First-principles data

| crystal | space group | case | functional | DOS within ~0.4 eV of E_F [states/eV per atom] |
|---|---|---|---|---|
| MnP-type PdSi | Pnma | Zn substituting for Si, 1 in 16 | r2SCAN meta-GGA | 0.247 |